Calculated properties

Q: What does PET-OMat-S (machine-learned potential) give for ZnMn$_{8}$Nb$_{3}$ (P3m1, #156)?
A: The Hill shear modulus is 62.30 GPa, the isotropic Young's modulus in the Voigt–Reuss–Hill (VRH) scheme is 168.5 GPa, the elastic stiffness c11 is 279.1 GPa, the elastic stiffness c12 is 160.7 GPa, the elastic stiffness c13 is 141.7 GPa and the elastic stiffness c33 is 267.8 GPa.

Q: What does PET-OMat-S (machine-learned potential) give for Cu$_{2}$Ir$_{3}$ (R$\bar{3}$m, #166)?
A: The Hill shear modulus is 113.9 GPa, the isotropic Young's modulus in the Voigt–Reuss–Hill (VRH) scheme is 295.6 GPa, the elastic stiffness c11 is 465.2 GPa, the elastic stiffness c12 is 169.2 GPa, the elastic stiffness c13 is 140.6 GPa and the elastic stiffness c33 is 375.0 GPa.